DFT results

With r²SCAN-D4//ωB97X-D3(BJ), we obtain for the gas-phase dissociative electron attachment e⁻ + Ta(O)H(OiPr)2 → Ta(O)H(OiPr)⁻ + OiPr (remark: not checked against measurements) a minimum energy thermochemically required for the reaction at 0 K of 4.33 eV.
With CCSD(T)//ωB97X-D3(BJ), we obtain for the CF⁻ + CF channel of DEA to gaseous C$_{2}$F$_{2}$ (parent molecule: difluoroacetylene) (remark: not checked against measurements) a minimum energy thermochemically required for the reaction at 0 K of 4.43 eV.